HNMe2 adsorbed on Co(0001), with a full layer of H in fcc hollows (not dissociated, surface concentration 1.19E14 cm-2) was studied in vdW-DF2 (remark: not checked against measurements; at best metastable, as a reacted form is lower in r2SCAN+rVV10), where its adsorption energy (negative if bound) equals -0.39 eV.
Within HSE06, Ge incorporated on the In sublattice adjacent to a F interstitial defect in bixbyite In2O3 (Ia-3, #206) (charge +1, spin 1/2, on the In site with 6 O at a mean 2.18 Å, about C1 symmetry, nucleus: Ge with 6 O at 1.86 to 2.00 Å, part of the defect, 1.89 Å from the atom with the most spin) (remark: a lower, rearranged state exists; the isotropic part lacks core polarization) is found to have an a_iso(⁷³Ge) of 15.1 MHz and a ⁷³Ge dipolar hyperfine constant T (A∥ = a_iso + 2T) of 0.41 MHz.
Within r2SCAN+rVV10, bis(cyclopentadienyl)ruthenium adsorbed on a full inhibitor layer of acetylacetone (enol) (bound by Hacac → C5H7O2* + ½ H2; 2.7 per nm²), less one molecule per cell, on bare (111) face of copper (1.48 nm² of surface per supercell) (remark: not checked against measurements) is found to have a molecular adsorption energy (negative if bound) of -1.02 eV.
Within r2SCAN+rVV10, a 3-atom W cluster on a free monolayer of MoS2, with one top S in 16 missing (lowest heaped or upright form) is found to have a min. d(W–W), intracluster of 2.21 Å, a shortest bond length to surface S of 2.41 Å, a sum of the Bader charges of the cluster atoms of 1.05 e, a net spin magnetization of the cluster by Hirshfeld partitioning of 0.1 μ_B and a cluster/support interaction energy with the isolated cluster kept at its adsorbed geometry (positive for attraction) of 6.54 eV.
La/W co-doped tetragonal HfO2 (P42/nmc) with 6.25% La and 3.12% W on the cation sites (σ = 0, single SQS configuration, Hf29La2WO64) was studied in r2SCAN+rVV10 (remark: the tetragonal cell is distorted, and is tetragonal only on average), where its effective coordination number of oxygen equals 3.2 and its mean interatomic distance from O to its bonded neighbors equals 2.126 Å.
the gas-phase dissociation GaMeBr2 → GaMeBr + Br was studied in ωB97M-V//ωB97X-D3(BJ) (remark: not checked against measurements), where its bond dissociation energy (BDE) at 0 K equals 3.69 eV.
the gas-phase ion-pair formation e⁻ + AlMeCl → AlMe⁺ + Cl⁻ + e⁻ was studied in r2SCAN-D4//ωB97X-D3(BJ) (remark: not checked against measurements), where its thermodynamic threshold (T = 0 K) equals 7.93 eV.
Within ωB97M-V without VV10//ωB97X-D3(BJ), gaseous RhCp(C2H4)2 (name: (cyclopentadienyl)bis(ethylene)rhodium) is found to have a permanent dipole moment of 0.70 D.
Within r2SCAN + T-matrix, B on As's site in zinc-blende GaAs (F-43m) (charge -2) (remark: not checked against measurements; the defect's scattering is probably a little low; a weak resonance can come from the cell's size) is found to have a phonon frequency at the scattering resonance of 3.6 THz.
Within r2SCAN, an interstitial O2 molecule in a-InGaZnO of composition In:Ga:Zn = 2:3:1 (charge 0, O2 molecule with spin multiplicity 3, neither oxygen atom bound to a metal) (remark: a learned potential made the glass) is found to have an oxygen–oxygen bond length of 1.204 Å, a highest harmonic vibrational frequency of the defect atoms (host fixed) of 1596 cm-1 and a mean atoms-in-molecules (AIM) charge of that oxygen of -0.05 e.
Within HSEsol, Be incorporated on the Si sublattice in alpha-quartz SiO2 (P3221, #154) (ground-state structure at each charge state q) (remark: the spin is unsure; depends on the cell's size; not checked against measurements) is found to have a lowest principal value of the force dipole tensor at defect charge q = 0 (positive when it dilates the crystal) of -8.6 eV, an intermediate eigenvalue of the elastic dipole tensor in charge state 0 (positive for lattice expansion) of 4.1 eV and a largest principal value of the elastic dipole tensor in charge state 0 (positive for lattice expansion) of 9.1 eV.
Within r2SCAN + defect scattering theory, nitrogen displaced off-center from the palladium lattice site in Pd2Al3 (P-3m1, #164) (remark: not checked against measurements) is found to have a direction-averaged residual resistivity per atomic percent in the dilute limit of 26.8 μΩ cm per at.%, a residual resistivity increase per at.% of defects along [100], dilute limit of 22.2 μΩ cm per at.% and an out-of-plane (c-axis) residual resistivity per at.%, dilute limit of 36.1 μΩ cm per at.%.
the sublimation 1/2 Y2(C2H12B2N)6(s) → YB6C6H36N3(g) (C2H12B2N has SMILES [BH3-][N+]([BH3-])(C)C) (molecular crystal, space group Pna21, 4 formula units per primitive cell) was studied in rev-vdW-DF2 (remark: this method missed its lab check on differences between like compounds; this functional's sublimation energies depend on the pseudopotentials), where its E_sub (no ZPE or thermal corrections) equals 205.3 kJ/mol and its estimated sublimation enthalpy ΔH_sub at 298 K (static ΔE_sub − 2RT) equals 200.3 kJ/mol.
a free-standing (110) slab of monoclinic (P21/c) HfO2 with 8 cation layers (ε_xx = ε_yy = -3%, clean slab) was studied in r2SCAN+rVV10 (remark: not checked against measurements; the k-mesh can miss a band edge), where its ionization energy averaged over both surfaces equals 5.92 eV, its E_ea averaged over the two sides equals 1.71 eV and its calculated bandgap (counting any surface states) equals 4.2 eV.
Within r2SCAN ΔSCF, Se incorporated on the O sublattice in InGaZnO4 (P2/m, #10) (Ga and Zn ordered in rows, charge +4, on the O site with 1 Ga at 1.94 Å and 3 In at 2.21 to 2.23 Å, atom: O with 1 Se at 1.78 Å, 1 Zn at 2.11 Å and 2 In at 2.32 to 2.40 Å, 1.8 Å from the defect) (remark: such values missed their lab check) is found to have an O 1s XPS chemical shift vs. the equivalent site in the defect-free crystal of 2.80 eV, an O 1s binding energy minus its site-averaged value in the defect-free lattice of 2.57 eV, an O 1s initial-state CLS vs. the equivalent site in defect-free bulk of 2.90 eV and a final-state contribution to the O 1s core-level shift relative to the same site in the perfect crystal of -0.10 eV.
the reaction cyclo[CCCCHCH]* → CCHCHCC* on Sc/Si-terminated ScSi(010) (axes c < a < b) was studied in harmonic transition-state theory on RPBE//rev-vdW-DF2, where its log10 of the rate constant of the forward reaction in s⁻¹ at 200 °C equals 1.5, its log10 of the rate constant of the forward reaction in s⁻¹ at 300 °C equals 3.6, its log10 of the rate constant of the forward reaction in s⁻¹ at 400 °C equals 5.0 and its base-10 logarithm of the reverse reaction rate constant in s⁻¹ at 300 °C equals 10.6.
F incorporated on the O sublattice adjacent to a H interstitial defect in ordered Hf0.5Zr0.5O2 (Pc, #7) (polar orthorhombic phase, Hf and Zr in alternate (001) planes, charge 0, on the O site with 2 Zr at 2.04 to 2.16 Å and 1 Hf at 2.13 Å, atom: O with 2 Zr at 2.14 to 2.15 Å and 2 Hf at 2.16 to 2.27 Å, 4.3 Å from the defect) was studied in r2SCAN, where its ground-state Bader charge of O equals -1.34 e and its defect-induced change in the Bader charge on oxygen equals 0.00 e.
Diffusion of O-site Cl via O vacancies in cubic Y2O3 (Ia-3, #206) (path: the lowest for long-range travel, charge +3) was studied in HSE06 (remark: not checked against measurements), where its barrier height for migration equals 1.79 eV.
Within r2SCAN+rVV10, a free-standing (0001) film of 2 cation layers cut from wurtzite (P63mc) AlN (2×2 cell, with 3 × (OH⁻ added on the positive face and H⁺ added on the negative face) per 33 Å² cell, faces named by its polarization as cut) (remark: not checked against measurements; the film left that phase as it relaxed, and what it became depends on the search; the phase may yet survive in DFT) is found to have a mean bond length in cation plane 1 from the P+ surface of 1.935 Å and a mean bond length in cation plane 2 from the P+ surface of 1.864 Å.
Within PBE0-D3(BJ)/SMD//B3LYP-D4, the reaction CH3C(O)OOH + Si(OH)(CH3)(SiH3)2 → CH3COOH + Si(OH)(CH3)(SiH3)(OSiH3) in aqueous solution (1 mol dm⁻³ in pure water, undissociated forms, no explicit solvent) (remark: checked against only a few measurements) is found to have a Δ_rG(25 °C) of -508.0 kJ/mol.
A free-standing 1.72 nm thick (111) film of ZrN (Fm-3m) (13 atomic layers, both faces Zr-terminated, in a competing spin state with moments of up to 0.27 μB that sum to 0.54 μB) was studied in PBEsol on rescaled r2SCAN geometries (remark: functionals differ widely on its moments), where its ΔE per 13-atom cell with respect to the magnetic configuration with moments of up to 0.1 μB totalling 0.2 μB equals -0.002 eV.
Within CCSD(T)//ωB97X-D3(BJ), the gas-phase dissociative ionization e⁻ + SiMe(OEt) → Si(OEt) + CH3⁺ + 2 e⁻ (remark: not checked against measurements) is found to have a thermodynamic threshold (T = 0 K) of 12.94 eV.
Within binary-encounter-Bethe (BEB) theory on Hartree-Fock orbitals with an ωB97M-V threshold, gaseous SbMe2(NCO) (name: (isocyanato)dimethylantimony) (remark: not checked against measurements) is found to have a total electron impact ionisation cross-section at 70 eV of 13.8 Å², a total electron impact ionisation cross-section at 100 eV of 13.5 Å², a total electron impact ionisation cross-section at 200 eV of 10.8 Å², a total electron impact ionisation cross-section at 500 eV of 6.33 Å² and a total electron impact ionisation cross-section at 1000 eV of 3.85 Å².
A substitutional N atom adjacent to an O interstitial defect in diamond-cubic Ge (ground-state structure at each charge state q) was studied in HSE06, where its thermodynamic transition level ε(+1/0) relative to the valence band maximum at a hydrostatic volumetric strain of -1.5% equals 0.222 eV, its thermodynamic transition level ε(+1/0) relative to the valence band maximum at a hydrostatic volumetric strain of +1.5% equals 0.125 eV, its ε(+1/0) − E_VBM at -2% (001) biaxial strain, lowest-energy orientation equals 0.131 eV, its (+1/0) charge transition level above the VBM at -1% strain under uniaxial stress along [110], most favorable defect orientation equals 0.077 eV and its (+1/0) charge transition level above the VBM at +1% strain under uniaxial stress along [110], most favorable defect orientation equals 0.049 eV.
Within ωB97X-D3(BJ), gaseous InCl(NMe2)⁻ (singlet, anion of: chloro(dimethylamido)indium) is found to have a Hirshfeld charge of the indium atom of 0.01 e, a Hirshfeld charge of the chlorine atom of -0.50 e and a q_Hirshfeld(NMe2) of -0.51 e.
Within transition-state theory on r2SCAN+rVV10 with rev-vdW-DF2's prefactor, a single Bi adatom on bare θ-TaN(0001), ending in Ta (remark: this method missed its lab check on barriers; the slab's magnetism may be an artefact) is found to have a single-path hopping rate in the most favourable direction at 25 °C of 220000 s⁻¹, a single-path hopping rate in the most favourable direction at 100 °C of 5.3e+06 s⁻¹, a single-path hopping rate in the most favourable direction at 250 °C of 2e+08 s⁻¹ and a single-path hopping rate in the most favourable direction at 400 °C of 1.5e+09 s⁻¹.
the fcc Rh(111) / 4 atomic planes of CsCl-type RuAl(110) / fcc Rh(111) junction (in bottom-up order, commensurate supercell of 10:5:10 surface cells, at most 3.2% strain, no twist between close-packed rows, electrodes mutually aligned) was studied in r2SCAN (remark: an idealized interface), where its interlayer spacing between the RuAl and the upper Rh equals 2.19 Å, its nearest-neighbor Al-Rh distance (shortest) across the upper RuAl/Rh interface equals 2.54 Å and its nearest-neighbor Ru-Rh distance (shortest) across the upper RuAl/Rh interface equals 2.55 Å.
Within transition-state theory on rev-vdW-DF2//r2SCAN+rVV10, the reaction Ru(tmm)(CO)3 → C7H5O3Ru* + H* (by C-H scission; Ru(tmm)(CO)3 = tricarbonyl(trimethylenemethane)ruthenium) at a full inhibitor layer of 3-hexyne (bound by hexyne → C6H9* + ½ H2; 3.3 per nm²), less one molecule per cell, on bare (110) face of molybdenum (lateral cell area 1.54 nm², under 10 Pa of gas) (remark: not checked against measurements; an unconfirmed saddle; with estimated vibrations) is found to have an Arrhenius activation energy at 250 °C, relative to the adsorbed state of 1.26 eV, a log k (base 10, k in s⁻¹) for the surface reaction from the adsorbed state at 250 °C of 1.0, a lg(k_rev/s⁻¹), T = 250 °C of 1.5 and a log10 of the reactive sticking coefficient at 250 °C of -4.6.
Within HSE06 (relaxed in HSE06), an interstitial O2 molecule in amorphous In-Ga-Zn oxide (In:Ga:Zn = 1:2:1) (at a site beside a void where it rests at charge 0 as a triplet O2 molecule, with O bonded to no metal, and O bonded to no metal) (remark: a learned potential made the glass; not checked against measurements, and a related check on crystals missed; one site in one model) is found to have an effective electron correlation energy (U) of 0.34 eV.
out-diffusion of hydrogen at the (111) face of palladium (hydrogen at 1.7 atoms/nm², resurfacing from the most favorable site at most 2.15 Å deep to the most favorable surface site, quantum tunneling not included) was studied in BEEF-vdW + harmonic transition-state theory on rescaled rev-vdW-DF2 geometries and vibrations (remark: almost no barrier, so only a formal rate), where its log₁₀ k (T = 200 °C, k in s⁻¹) equals 12.8, its log₁₀ k (T = 300 °C, k in s⁻¹) equals 12.8 and its log₁₀ k (T = 400 °C, k in s⁻¹) equals 12.9.
NH3* on Al/Co-terminated CoAl(110) was studied in RPBE//rev-vdW-DF2 (remark: the same calculation in rev-vdW-DF2 missed its lab check on binding energies), where its free energy of adsorption with harmonic vibrational contributions at 200 °C and 10 Pa equals 0.66 eV, its free energy of adsorption with harmonic vibrational contributions at 300 °C and 10 Pa equals 0.88 eV and its free energy of adsorption with harmonic vibrational contributions at 400 °C and 10 Pa equals 1.10 eV.
The reaction OH(surface) + HF(g) → F(surface) + H2O(g) on Si0.5Ge0.5(100), with OH on each dimer's Si and H on its Ge, on alternate sides of the row, after replacing 1.6 OH per nm² by F (periodic surface cell, 1.23 nm² in area) was studied in HSE06//r2SCAN+rVV10 (remark: r2SCAN+rVV10 missed its lab check on metals; one random arrangement of the alloy), where its mean ΔE_rxn from zero up to this coverage equals -0.42 eV and its coverage-averaged reaction energy, 0.8 nm⁻² → this coverage equals -0.43 eV.